DFT results

Formula	Symmetry	Case	Theory	Remark	Result
AuCoO2	P63/mmc	-0.75% uniaxial strain along [0001]	r2SCAN+rVV10	-	energy relative to the unstrained cell 0.736 meV/atom; uniaxial stress, positive in tension -2.920 GPa
Fe6GaTl	P4/mmm	-0.75% biaxial strain in the (001) plane	LDA	-	energy relative to the unstrained cell 0.638 meV/atom; mean in-plane stress, positive in tension -1.084 GPa
Ti₃PtS₈	R3̄m	+3% (0001) biaxial strain	rev-vdW-DF2	-	energy relative to the unstrained cell 13.19 meV/atom; mean in-plane stress, positive in tension 3.728 GPa
CaLa₂Ni₄Ga₂	C2/m	shear strain of +1.5% between the [001] and [010] directions	MACE-MPA-0 (machine-learned potential)	-	energy relative to the unstrained cell 0.334 meV/atom; shear stress 0.369 GPa
Mn₃Sn₂	Pnma	shear strain of +3.6% between the [100] and [010] directions	r²SCAN	doubtful	energy relative to the unstrained cell 4.490 meV/atom; shear stress 2.138 GPa
Li₂Si₃O₇	Pbcm	uniaxial [100] strain of +1.6%	GGA-PBEsol	-	energy relative to the unstrained cell 0.789 meV/atom; uniaxial stress, positive in tension 1.317 GPa
Sc₆RuTe₂	P6̄2m	uniaxial [11̄00] strain of -2.25%	MACE-MPA-0 (machine-learned potential)	-	energy relative to the unstrained cell 2.076 meV/atom; uniaxial stress, positive in tension -1.354 GPa
C12H10CuN12	P-1	-0.75% biaxial strain in the (001) plane	PET-OMat-S+D3(BJ) (machine-learned potential)	-	energy relative to the unstrained cell 0.061 meV/atom; mean in-plane stress, positive in tension -0.138 GPa
stannite Cu₂ZnGeTe₄	-	+1% (110) biaxial strain	PET-OMAD-S (machine-learned potential)	-	energy relative to the unstrained cell 1.595 meV/atom; mean in-plane stress, positive in tension 0.925 GPa
TaPt₃	Pm3̄m	+2% biaxial (110) strain at constant perpendicular cell length	EAM (force field)	-	energy relative to the unstrained cell 14.21 meV/atom; mean in-plane stress, positive in tension 6.668 GPa
MoPt	Pmma	-1.5% (001) biaxial strain	MEAM (force field)	-	energy relative to the unstrained cell 9.087 meV/atom; mean in-plane stress, positive in tension -6.417 GPa
Zr₂TaS₅Te	Cm	-0.5% (001) biaxial strain	HSE06+D3(BJ)	-	energy relative to the unstrained cell 0.518 meV/atom; mean in-plane stress, positive in tension -0.709 GPa
Au2CuAgIn4Te8	Amm2	+3% biaxial strain in the (001) plane	N12	-	energy relative to the unstrained cell 7.412 meV/atom; mean in-plane stress, positive in tension 1.260 GPa
Ge₂N₂O	Cmc2₁	shear strain of +2.25% between the [100] and [010] directions	MACE-MPA-0+D3(BJ) (machine-learned potential)	-	energy relative to the unstrained cell 0.725 meV/atom; shear stress 0.755 GPa
Ge7Si	Cm	+2.25% uniaxial strain along [100], other dimensions held	LDA	-	energy relative to the unstrained cell 5.172 meV/atom; uniaxial stress, positive in tension 3.239 GPa
Cs₂RbTl₃I₆	C2/m	-2.4% (001) biaxial strain	GGA-PBEsol	-	energy relative to the unstrained cell 2.076 meV/atom; mean in-plane stress, positive in tension -0.295 GPa
TiPdGe	Pnma	-0.5% (100) biaxial strain	MACE-MPA-0 (machine-learned potential)	-	energy relative to the unstrained cell 0.578 meV/atom; mean in-plane stress, positive in tension -1.190 GPa
PbZrO₃	P2₁/m	uniaxial [010] strain of +2.4%	PET-OMAD-S (machine-learned potential)	-	energy relative to the unstrained cell 3.123 meV/atom; uniaxial stress, positive in tension 3.039 GPa
Pb₇S₃SeTe₃	R3m	-1.5% (101̄0) biaxial strain	GGA-PBEsol	-	energy relative to the unstrained cell 3.446 meV/atom; mean in-plane stress, positive in tension -1.259 GPa
Au₅AgSb	P4/mmm	-3% (100) biaxial strain	PET-OMat-S (machine-learned potential)	-	energy relative to the unstrained cell 10.04 meV/atom; mean in-plane stress, positive in tension -2.708 GPa
MgCd₂Zn₄Te₇	R3m	+1.5% biaxial (0001) strain at constant perpendicular cell length	MACE-MPA-0 (machine-learned potential)	-	energy relative to the unstrained cell 4.075 meV/atom; mean in-plane stress, positive in tension 1.291 GPa
MgZn₄O₅	Immm	-1% (001) biaxial strain	rigid-ion Morse (force field)	-	energy relative to the unstrained cell 2.206 meV/atom; mean in-plane stress, positive in tension -3.913 GPa
In₆NSb₂PAs₂	Cm	+2.4% biaxial (001) strain at constant perpendicular cell length	MACE-MPA-0 (machine-learned potential)	-	energy relative to the unstrained cell 11.41 meV/atom; mean in-plane stress, positive in tension 2.557 GPa
PbGe₃Si₁₄C₂	Pm	+2% (100) biaxial strain	N12	-	energy relative to the unstrained cell 9.747 meV/atom; mean in-plane stress, positive in tension 4.154 GPa
Cd4S2SeTe	P3m1	-1% uniaxial strain along [0001]	AM05	-	energy relative to the unstrained cell 0.507 meV/atom; uniaxial stress, positive in tension -0.566 GPa
Co4FePtNi12	P-1	+1% uniaxial strain along [100]	EAM (force field)	-	energy relative to the unstrained cell 0.696 meV/atom; uniaxial stress, positive in tension 2.020 GPa
CaMgCo₄	F4̄3m	uniaxial [001] strain of -0.75%	GGA-PBEsol	-	energy relative to the unstrained cell 0.278 meV/atom; uniaxial stress, positive in tension -0.740 GPa
beta-MoSi2	P6222	+0.8% biaxial strain in the (10-10) plane	PET-OMat-S+D3(BJ) (machine-learned potential)	-	energy relative to the unstrained cell 2.645 meV/atom; mean in-plane stress, positive in tension 3.908 GPa
Mn₃AlB₄	Pmmm	+1% (001) biaxial strain	r2SCAN+rVV10	doubtful	energy relative to the unstrained cell 1.595 meV/atom; mean in-plane stress, positive in tension 3.367 GPa
CaO	-	uniaxial [110] strain of -2.4%	r²SCAN	-	energy relative to the unstrained cell 5.081 meV/atom; uniaxial stress, positive in tension -4.965 GPa
RbLiMoO₄	P31c	+1% (0001) biaxial strain	MACE-MPA-0+D3(BJ) (machine-learned potential)	-	energy relative to the unstrained cell 0.664 meV/atom; mean in-plane stress, positive in tension 0.579 GPa
9R-BaRuO3	R-3m	+1.5% uniaxial strain along [1-100], other dimensions held	SevenNet-l3i5 (machine-learned potential)	-	energy relative to the unstrained cell 1.588 meV/atom; uniaxial stress, positive in tension 2.332 GPa